Within r2SCAN+rVV10, the reaction ZnEt2 → ZnEt* + Et* (dissociative adsorption) on bare RuO2(110) (1.18 nm² cell) (remark: not checked against measurements; r2SCAN+rVV10's magnetism here may be an artefact) is found to have an E_ads of the unreacted molecule (negative = bound) of -1.69 eV, a product energy referenced to the separated reactants of -2.50 eV and an E_rxn at the most stable site found (product vs. separated reactants) of -3.33 eV.
the ligand redistribution IrF₆(g) + In(CH₃)₃(g) → Ir(CH₃)F₅(g) + In(CH₃)₂F(g) was studied in ωB97X-D3(BJ), where its transition-state entropy at 298 K and 1 bar (relative to the separated reactants, quartet path, step 2 of 2) equals -152.9 J/(mol K) and its zero-point contribution to the transition-state enthalpy (relative to the separated reactants, quartet path, step 2 of 2) equals 0.7 kJ/mol.
Within r2SCAN+rVV10, the reaction H* + H* → H2(g) (recombinative desorption) at two bonded surface atoms (In-H and N-H) on otherwise clean InN(10-10) (1.61 nm² cell) (remark: not checked against measurements) is found to have a reaction energy ΔE_r to the isolated products of 1.98 eV, a surface reaction energy excluding product desorption of 1.83 eV and an energy required to desorb the gaseous product of 0.15 eV.
Within r2SCAN+rVV10, the band of the Hf-O stretch of OH bonded to Hf (mixed with the bend of OH bonded to Hf; the 2nd highest in wavenumber of 3 such; one mode per cell) at the reacting site before the step Hf-O-H* + AlMe3 → Hf-O-AlMe2* + CH4 (earlier: HfCl4 binds at O-H and loses Cl as HCl, then H2O replaces the grafted group's Cl with OH, releasing HCl (three times)) on α-cristobalite SiO₂(101) with a single-silanol density of 4.9 nm⁻² (1.6 nm² per periodic cell) (remark: such values missed their lab check in r2SCAN+rVV10; less sure, as it couples to atoms that were held) is found to have a harmonic vibrational wavenumber ν̃ of 616 cm^-1.
Er on In's site in InAl3As4 in P-43m (an ordered alloy, in the growth that favours it most, with chemical potentials relative to the elements of -2.74 eV for Er and 0 eV for In) was studied in r2SCAN with HSE06 band edges (remark: the defect may not keep this charge in a larger cell; the guest's 4f shell is frozen; not checked against measurements), where its defect formation energy at the valence band maximum (q = +1) equals 2.35 eV and its defect formation energy at the valence band maximum (q = -1) equals 4.47 eV.
A B atom (in B2H6; bonded to 3 H, and to O of the surface) of reacted B2H6 (rearranged) on F-terminated monoclinic HfO₂(001) (7.6 bridging F/nm²) (coverage 0.95 × 10¹⁴ cm⁻²) was studied in PBEsol ΔSCF on r2SCAN+rVV10 geometries (remark: its lab check passed, but had no case like this; one of several forms of this termination; the surface is metastable, as it has a lower form; other products may be lower), where its binding energy E_b of the boron 1s level with respect to the vacuum level of the surface without adsorbates (calibrated to one measured line) equals 195.47 eV.
An In atom (bonded to 6 O at 2.11 to 2.29 Å) in amorphous In-Ga oxide (In:Ga = 1:2) (defect-free, quenched sample 7) was studied in r²SCAN (remark: such values missed their lab check, which had only other elements; a learned potential made the glass), where its ¹¹⁵In NQCC (C_Q) equals 108 MHz and its η_Q equals 0.82.
Within HSE06 on r2SCAN geometries, an O atom (bonded to 2 In and 2 Zn; 3.59 Å from the defect) at an O vacancy with one H 3.0 Å away (charge -1; as H on metal; the missing O was bonded to 1 In, 1 Ga and 1 Zn; the metals nearest to the vacant site are Zn at 1.6 Å, In at 2.0 Å, Ga at 2.5 Å, Zn at 3.1 Å and Zn at 3.5 Å) in amorphous InGaZnO4 (cooled at 270 K/ps) (remark: such values missed their lab check; a learned potential made the glass; it may ionize in a larger cell; metals trap two of the electrons, and in HSE06 such forms are almost never as stable as charge +1; includes a lasting rearrangement of the glass) is found to have a C_Q (e²qQ/h) of ¹⁷O of 1.51 MHz.
Within RPBE, Mn_6 on clean C54 TiSi₂(001) (prior to any reaction with the substrate) (remark: the same calculation in r2SCAN+rVV10 missed its lab check; rests on an intact structure that is metastable against reacting with the surface; the thin slab distorts; the surface is metastable, as it has a lower form) is found to have an energy difference between heaped or upright and flat-lying structures (former minus latter) of 0.24 eV.
Within r2SCAN with a full core hole, an O atom (neighbours Zn at 2.03 Å (which has 4 O), Zn at 2.08 Å (4 O), In at 2.09 Å (5 O), In at 2.17 Å (5 O); 3.36 Å from the defect) at an O vacancy (charge +2; the missing O was bonded to 3 In; nearest metals In at 2.0 Å, In at 2.3 Å, Zn at 3.3 Å, In at 3.3 Å and In at 3.6 Å) in amorphous In-Zn-O with In:Zn = 2:1 (1 eV broadening, energies calibrated against the measured ZnO peak) (remark: such values missed their lab check; a learned potential made the glass; the structure isn't a minimum in HSE06; includes a lasting rearrangement of the glass) is found to have an energy of the 5th of 5 peaks in the oxygen K-edge X-ray absorption spectrum of 546.2 eV.
Li migration by the vacancy mechanism in MoP in P-6m2 (on Mo's site, paired with a vacancy of Mo) was studied in r²SCAN (remark: this method missed its lab check; a structure wasn't relaxed in its final electronic state; a saddle isn't fully relaxed), where its E_a for diffusion at constant c_v equals 3.72 eV.
Within r2SCAN+rVV10, the reconstructed clean β-Si₃N₄(0001) surface after adsorption of 5.3 Cl/nm² (1.50 nm² slab cell) (remark: a rebuilt layer, which a real surface needn't reach) is found to have a vacuum level offset between the modified and unmodified surfaces (modified minus unmodified), referenced to the bulk-like region of the slab of 0.44 eV.
the reaction chd* → cyclo[CH2CHCHCHCHCH]* + H* on Ru(0001) precovered with 1.3 PhEt per nm² (1.59 nm² cell, PhEt: ethylbenzene, chd: 1,3-cyclohexadiene) was studied in RPBE//rev-vdW-DF2 (remark: the top lies below the separated reactants or products), where its activation barrier relative to the adsorbed reactant equals -0.21 eV.
Within HSE06 ΔSCF on r2SCAN+rVV10 geometries, a Cl atom (bonded to La of the surface; accepting 4 H bonds from O; one of 2 alike) of reacted SiH2Cl2 (split into SiH2 (on O) and 2 × Cl (on La)) on hexagonal La₂O₃(0001) hydroxylated to 10.0 OH groups/nm² (coverage 0.83 × 10¹⁴ cm⁻²) (remark: its lab check passed, but had no case like this; one of several forms of this termination; the surface is metastable, as it has a lower form; other products may be lower; a little less sure, as it converged slowly) is found to have a binding energy E_b of the chlorine 2p3/2 level with respect to the vacuum level of the surface without adsorbates (calibrated to one measured line) of 201.81 eV.
PtSSe stacked AbC CaB on a HfS₂ layer, its S side down and Se side up (S-Pt-Se) (atomic planes listed from the bottom, A/B/C for anions, layers strained to share one in-plane unit cell) was studied in rev-vdW-DF2 (remark: not checked against measurements; sensitive to the choice of valence shells), where its ΔE relative to AbC AbC stacking equals 95.27 meV per unit cell and its vertical distance between the nearest atomic planes of adjacent layers equals 3.534 Å.
Within r2SCAN+rVV10, an antiparallel bilayer of CdCl2 on GaSe in AbbA CbA stacking (sites lettered from the bottom, anions in capitals, strained to a common lattice) (remark: not checked against measurements) is found to have a stacking energy relative to AbbA BaC of 2.09 meV per unit cell, a vertical distance between the nearest atomic planes of adjacent layers of 3.160 Å, a Δφ (electrostatic potential in vacuum, above minus below) of 67.3 mV, an interlayer C-mode frequency (rigid-layer approximation) of 14.4 cm^-1, an interlayer breathing mode frequency in the rigid-layer approximation of 27.4 cm^-1 and an areal density of electrons transferred from the bottom to the top layer of -1.62 ×10¹² cm⁻².
Within r²SCAN, polar o-Hf₀.₅Zr₀.₅O₂ with 12.5% of the cations replaced by Ce (epitaxially strained to the (111) plane of the polar phase at -2% biaxial strain, in its own lowest-energy orientation, single Hf₁₄Zr₁₄Ce₄O₆₄ SQS) (remark: not checked against measurements) is found to have an energy relative to the polar orthorhombic Pca2_1 film of -0.4 meV per formula unit.
A C atom (bonded to H, O and C, and to O of the surface) of intact adsorbed butanal on hydroxylated anatase TiO₂(001) surface (4.7 terminal OH/nm²) (coverage 0.78 × 10¹⁴ cm⁻²) was studied in r2SCAN ΔSCF on r2SCAN+rVV10 geometries (remark: not checked against measurements; the real surface's full reconstruction is left out; at best metastable, as a reacted form is lower; a bond of the surface opens), where its core-level C 1s binding-energy shift (relative to C bonded to H, O and C in gaseous butanal) equals 0.04 eV, its initial-state part of the C 1s shift (relative to C bonded to H, O and C in gaseous butanal) equals 1.88 eV and its final-state (screening) part of the C 1s shift (relative to C bonded to H, O and C in gaseous butanal) equals -1.84 eV.
Within HSE06 on r2SCAN geometries, an O atom (bonded to 3 Ga at 1.85 to 1.93 Å) in amorphous indium gallium zinc oxide with an atomic ratio of In:Ga:Zn = 1:3:6 (pristine structure from quench run 7) (remark: such values missed their lab check; a learned potential made the glass) is found to have a C_Q (e²qQ/h) of ¹⁷O of 5.69 MHz.
An O atom (neighbours In at 2.06 Å (which has 5 O), In at 2.10 Å (6 O), In at 2.15 Å (6 O), In at 2.23 Å (5 O)) in amorphous indium gallium zinc oxide with an atomic ratio of In:Ga:Zn = 4:1:1 (quenched sample no. 6, free of defects, convolved with a 1 eV broadening function, energies calibrated on the observed peak of ZnO) was studied in r2SCAN with a full core hole (remark: not checked against measurements; a learned potential made the glass), where its O K-edge absorption cross section at the 1st of 3 peaks equals 1.06 Mb, its O K-edge absorption cross section at the 2nd of 3 peaks equals 0.92 Mb and its O K-edge XANES intensity at the top of peak 3 of 3 (as a cross section) equals 0.32 Mb.
An O atom (bonded to 2 In and 2 Zn; 3.20 Å from the defect) at an O vacancy with one H 4.1 Å away (charge -1; as H on metal; the missing O was bonded to 2 In and 2 Zn; the metals nearest to the vacant site are Zn at 1.6 Å, In at 1.8 Å, In at 2.5 Å, In at 3.1 Å and Zn at 3.3 Å) in amorphous In-Zn-O with In:Zn = 1:1 was studied in HSE06 on r2SCAN geometries (remark: such values missed their lab check; a learned potential made the glass; metals trap two of the electrons, and in HSE06 such forms are almost never as stable as charge +1), where its C_Q (e²qQ/h) of ¹⁷O equals 1.70 MHz.
Within binary-encounter-Bethe (BEB) theory on G0W0 levels//ωB97X-D3(BJ), gaseous GaH2F (name: fluorodihydridogallium) (remark: not checked against measurements) is found to have a total electron ionization cross section at 100 eV of 4.94 Å², a total electron ionization cross section at 200 eV of 4.41 Å², a total electron ionization cross section at 500 eV of 2.96 Å² and a total electron ionization cross section at 1000 eV of 1.93 Å².
Within harmonic transition-state theory on optB88-vdW//rev-vdW-DF2, the reaction Ta(CH3)3Cl2* → Ta(CH3)2Cl2* + CH3* on Al-terminated Al3Ta(110) precovered with 17.9 Ta per nm² (1.4 nm² cell) (remark: the same calculation in rev-vdW-DF2 missed its lab check on clean surfaces' barriers; may be too fast, as any rise to the separated fragments isn't counted; DFT didn't follow the whole path; further bonds break past the saddle) is found to have a base-10 logarithm of the reactive sticking coefficient at 300 °C of 0.0.
An In atom (with a share of the trapped electrons; neighbours O at 2.14, 2.19, 2.23, 2.27 and 2.44 Å; nearest metal Ga at 3.14 Å; 2.06 Å from the defect) at an O vacancy (charge 0; the missing O was bonded to 2 In and 2 Ga; nearest metals Ga at 1.6 Å, In at 2.1 Å, Ga at 2.2 Å, In at 2.4 Å and Ga at 3.4 Å) in amorphous In-Ga-O with In:Ga = 2:1 was studied in LAK ΔSCF on r2SCAN geometries (remark: not checked against measurements; a learned potential made the glass; the structure isn't a minimum in HSE06), where its XPS chemical shift ΔE_b of the In 3d level relative to its mean in the defect-free film equals -0.01 eV.
Within r²SCAN, a Zn atom (bonded to 4 O; 3.26 Å from the defect) at an O vacancy with one H 2.1 Å away (charge -1; as H on metal; the missing O was bonded to 3 Ga; the metals nearest to the vacant site are Ga at 1.5 Å, Ga at 1.6 Å, Ga at 2.1 Å, Ga at 3.2 Å and Zn at 3.3 Å) in amorphous Ga-Zn-O with Ga:Zn = 5:1 (remark: not checked against measurements; a learned potential made the glass; metals trap two of the electrons; without the cell's charged background, about 0.2 eV higher per unit of positive charge; with the core hole its sign may differ) is found to have an initial-state contribution to the Zn 1s binding energy shift from the average over Zn atoms in the defect-free film of -0.05 eV and a defect-induced initial-state shift in the Zn 1s binding energy of the same atom of -0.20 eV.
Within HSE06, rhenium substituting for bismuth (Re_{Bi}) in rhombohedral bismuth(III) telluride in R3̄m (chemical potentials referenced to the elemental phases) (remark: a hybrid suits this metal reservoir poorly; not checked against measurements) is found to have an energy of defect formation with the Fermi level at the gap centre of 1.84 eV, a ground-state defect charge for E_F − E_V = E_g/2 of 1 e, a defect formation energy at the valence band maximum (q = +1) of 1.41 eV and a defect formation energy at the valence band maximum (q = 0) of 2.10 eV.
An O atom (bonded to 1 In, 1 Ga and 2 Zn; 3.57 Å from the defect) at an O vacancy (charge +2; the missing O was bonded to 2 In and 2 Zn; nearest metals Zn at 2.3 Å, In at 2.3 Å, In at 2.4 Å, Zn at 2.9 Å and Zn at 3.2 Å) in amorphous indium gallium zinc oxide with an atomic ratio of In:Ga:Zn = 1:1:2 was studied in HSE06 on r2SCAN geometries (remark: such values missed their lab check; a learned potential made the glass; includes a lasting rearrangement of the glass), where its C_Q (e²qQ/h) of ¹⁷O equals 4.16 MHz.
the gas-phase dissociative electron attachment e⁻ + CoCp(CO)(NCMe) → CoCp(CO)⁻ + MeCN (NCMe: acetonitrile) was studied in PBE0-D3(BJ)//ωB97X-D3(BJ) (remark: not checked against measurements; the double hybrid and the other functionals disagree; a ground state's spin is unsure), where its thermochemical onset at 0 K equals -0.37 eV.
one Zn atom on free-standing monolayer 1H-WSe2 with O in place of one Se of the upper face was studied in RPBE on r2SCAN+rVV10 geometries (remark: not checked against measurements), where its E_a for penetration of the sheet from above, from the landing site equals 4.79 eV and its energy barrier for penetration through the sheet from below, measured from the landing site equals 4.89 eV.
Within HSE06 on r2SCAN geometries, an O atom (bonded to 1 In and 3 Zn; 3.58 Å from the defect) at interstitial H (charge -1; as a hydroxyl; nearest metals Zn at 2.5 Å, Zn at 2.7 Å, In at 2.8 Å, Zn at 2.8 Å and In at 3.1 Å) in amorphous In-Zn-O with In:Zn = 1:2 (remark: such values missed their lab check; a learned potential made the glass; it may ionize in a larger cell; metals trap two of the electrons, and in HSE06 such forms are almost never as stable as charge +1; includes a lasting rearrangement of the glass) is found to have a C_Q (e²qQ/h) of ¹⁷O of 0.96 MHz.
Within r2SCAN with HSE06 band edges, vanadium (V, which isn't a vacancy) on Al's site in zinc-blende AlP in F-43m (in the growth that favours it most, with chemical potentials relative to the elements of -1.72 eV for V and -1.37 eV for Al) (remark: not checked against measurements) is found to have a defect formation energy at the valence band maximum (q = +2) of 1.10 eV, a defect formation energy at the valence band maximum (q = +1) of 1.08 eV, a defect formation energy at the valence band maximum (q = 0) of 1.51 eV, a defect formation energy at the valence band maximum (q = -1) of 3.72 eV, a defect formation energy at the valence band maximum (q = -2) of 6.83 eV and an energy of defect formation with the Fermi level at the gap centre of 1.51 eV.
gaseous V(NtBu)Br3 (name: tribromo(tert-butylimido)vanadium) was studied in binary-encounter-Bethe (BEB) theory on Hartree-Fock orbitals with an ωB97M-V threshold (remark: not checked against measurements; its ionization threshold is unsure), where its total electron ionization cross section at 70 eV equals 25.9 Å², its total electron ionization cross section at 100 eV equals 25.0 Å², its total electron ionization cross section at 200 eV equals 19.6 Å², its total electron ionization cross section at 500 eV equals 11.4 Å² and its total electron ionization cross section at 1000 eV equals 6.92 Å².